Simulation summary

Within DFT-r2SCAN, a neutral Rh-on-La antisite in LaRhCuZn in R3m (32-atom cell, from the pure elements) is found to have an energy of formation of 3.23 eV.

The v_Ge^0 defect (site 4 of 4) in Ba3Ir4Ge16 in No. 69 (relative to the pure elements, supercell of 46 atoms) was studied in PET-OMAD-S (machine-learned potential), where its energy of formation equals 1.65 eV.

Within DFT-r2SCAN, the v_Ag^0 defect (site 2 of 2) in TiAg3Zn12 in No. 123 (relative to the pure elements, supercell of 32 atoms) is found to have an energy of formation of 0.69 eV.

Within MACE-MPA-0 (machine-learned potential), the Te_Cu^0 defect in LaCu2BiO2Te2 in No. 99 (relative to the pure elements, supercell of 32 atoms) is found to have an energy of formation of 1.45 eV.

The v_Ta^0 defect in TaMoIr2 in No. 123 (relative to the pure elements, supercell of 32 atoms) was studied in DFT-HSE06 (remark: doubtful: it includes the strain energy of another functional's geometry), where its energy of formation equals 5.40 eV.

Within DFT-PBEsol, the v_Ru^0 defect (next to 12 Ru) in Ru2Rh in No. 164 (54-atom simulation cell, Rh-rich chemical potentials) (remark: doubtful) is found to have an energy of formation of 2.90 eV.

Within DFT-r2SCAN, the v_Ni^0 defect (next to 8 Mo and 4 W) in W3Mo3Ni2 in No. 99 (relative to the pure elements, supercell of 32 atoms) is found to have an energy of formation of 2.95 eV.

The v_Ba^0 defect in BaMg11Zn in No. 12 (relative to the pure elements, supercell of 52 atoms) was studied in DFT-r2SCAN, where its energy of formation equals 2.80 eV.

The v_Ga^0 defect in famatinite-type In3GaAs4 (relative to the pure elements, supercell of 32 atoms) was studied in r2SCAN+D4 (remark: doubtful: it includes the strain energy of another functional's geometry), where its energy of formation equals 3.79 eV.

The I_Cl^0 defect (1-fold site) in iodine monochloride in No. 8 (32-atom simulation cell, I-rich chemical potentials) was studied in DFT (LDA) (remark: doubtful: it includes the strain energy of another functional's geometry), where its energy of formation equals -0.92 eV.

The v_Ag^0 defect (site 1 of 5) in Ag14InSn in No. 123 (relative to the pure elements, supercell of 32 atoms) was studied in DFT-r2SCAN, where its energy of formation equals 0.86 eV.

Within DFT-HSE06, a neutral H interstitial in Zn7Al in C2/m (32-atom cell, Al-rich) (remark: doubtful: it includes the strain energy of another functional's geometry) is found to have an energy of formation of 1.03 eV.